Calculated properties

HSE06 gives GaAl3Zn4As4O4 [P1, no. 1] a volume of 17 Å³/atom.

r2SCAN gives BeHg2CdTe4 [I-4, no. 82] an energy of formation of -0.3 eV/atom.

LDA gives Ti8CN [Fm-3m, no. 225] (remark: doubtful: it includes the strain energy of another functional's geometry) an energy of mixing from Ti4N and Ti4C in the Pm-3m structure of -4.471 meV/atom.

PBEsol predicts that Fe5Al4Si [P4/mmm] (+3% biaxial strain in the (110) plane) has a density of states within about 0.2 eV of the Fermi level of 1.075 states/eV per atom, a spin polarisation near the Fermi level of -63.09 %, a largest spin moment on one atom of 0.796 μB, an energy relative to the unstrained cell of 24.25 meV/atom and a mean in-plane stress, positive in tension of 10.64 GPa.

PET-OMAD-S (machine-learned potential) gives Si4Ge3Sn [Cm] (-3% biaxial strain in the (001) plane) an energy relative to the unstrained cell of 16.25 meV/atom and a mean in-plane stress, positive in tension of -3.769 GPa.

rev-vdW-DF2 gives AlCuAu2 [P4/mmm, no. 123] (at the lattice parameters of Pt2CuAl) a density of states within about 0.2 eV of the Fermi level of 0.284 states/eV per atom and a mean Fermi velocity of 10.79 10⁵ m/s.

PBEsol predicts that AlGa3B3N7 [R3m, no. 160] (pressurized to 4 GPa) has a lowest optical phonon at the zone centre (negative if imaginary) of 81.59 cm⁻¹, a mean lattice thermal conductivity at 300 K of 13.75 W/(m K) and a lattice thermal conductivity along the c axis at 300 K of 18.08 W/(m K).

r2SCAN predicts that In2AlBAs4 [Amm2] (remark: doubtful: the result may have an error that comes from the set-up or the analysis) has a mean distance from the As site to its first shell of neighbours of 2.353 Å.